Computed values

r2SCAN gives Ca2Pt6AlB [R-3m] an elastic stiffness constant C$_{11}$ of 238 GPa, an elastic stiffness constant C$_{12}$ of 92.5 GPa, an elastic stiffness constant C$_{13}$ of 115 GPa, an elastic stiffness constant C$_{33}$ of 200 GPa, an elastic stiffness constant C$_{44}$ of 56.0 GPa and an elastic stiffness constant C$_{14}$ of -19.3 GPa.

r2SCAN+rVV10 gives AgCuRb$_{4}$P$_{2}$ [C2/m] an average volume per atom of 29.4 Å³ per atom.

r2SCAN gives Rh$_{4}$ScLa$_{2}$Sb$_{3}$ [P$\bar{4}$m2] an average volume per atom of 21.6 Å³ per atom.

r2SCAN gives Zn$_{7}$Ni$_{2}$Ca$_{3}$ [R$\bar{3}$m] a R(450 nm) of 65 %, a R(550 nm) of 63 %, a R(633 nm) of 62 % and a R(650 nm) of 64 %.

r2SCAN gives PtBiAgS$_{3}$ [P2$_{1}$2$_{1}$2$_{1}$] a zz component of the Ag electric-field-gradient tensor in its principal axis system of -6.22 ×10²¹ V/m², a η$_{Q}$(Ag) of 0.39, a zz component of the Bi electric-field-gradient tensor in its principal axis system of -36.6 ×10²¹ V/m², a η$_{Q}$(Bi) of 0.79, a magnitude of C$_{Q}$(Bi) of 373 MHz and a highest nuclear quadrupole resonance frequency of bismuth of 58.9 MHz.

r2SCAN predicts that IrSb$_{2}$ [P2$_{1}$/c] has an average volume per atom of 22.4 Å³ per atom.

r2SCAN shifted to the HSE06 gap gives Ti$_{5}$Sr$_{4}$Si$_{4}$O$_{22}$ [C2/m] an index of refraction at 46° to the a-axis for a wavelength of 589 nm of 1.94, a 589 nm refractive index for polarization 22° off the c-axis of 1.98 and an index of refraction for b-polarized light (589 nm) of 2.06.

r2SCAN+rVV10 predicts that UBa$_{2}$Rb$_{3}$Se$_{6}$ [C2/m] has an occupation n_4p per Rb atom of 6.0, a barycentre of the filled part of the Rb 4p band referenced to the valence band edge E$_{v}$ of -10.40 eV, an occupation n_5p per Ba atom of 6.0, a barycentre of the filled part of the Ba 5p band referenced to the valence band edge E$_{v}$ of -12.05 eV, an occupation n_6d per U atom of 2.6 and an occupation n_5f per U atom of 2.8.

r2SCAN+rVV10 gives Ba4OSe2S [Imma] a ratio of bulk to shear moduli (K/G) of 1.98, a P-wave velocity V$_{P}$ of 3.92 km s⁻¹, a S-wave velocity V$_{S}$ of 2.15 km s⁻¹, a Debye velocity of 2.40 km s⁻¹, a Θ$_{D}$ of 227 K and a glass limit of κ$_{lat}$ of 0.46 W/mK.

r2SCAN predicts that Ga$_{4}$RhNi$_{3}$Y$_{2}$ [P$\bar{4}$m2] has a zz component of the Y electric-field-gradient tensor in its principal axis system of 2.06 ×10²¹ V/m², a η$_{Q}$(Y) of 0.24, a zz component of the Rh electric-field-gradient tensor in its principal axis system of 2.53 ×10²¹ V/m² and a η$_{Q}$(Rh) of 0.00.

r2SCAN+rVV10 gives LaBr$_{2}$Cl [P2$_{1}$/m] an average QTAIM atomic volume of La of 20.3 Å3, an average QTAIM atomic volume of Br of 33.4 Å3 and an average QTAIM atomic volume of Cl of 26.6 Å3.

r2SCAN gives CoFeTa$_{2}$ [Amm2] a minimum Ta–Fe interatomic distance of 2.53 angstrom and a minimum Ta–Co interatomic distance of 2.54 angstrom.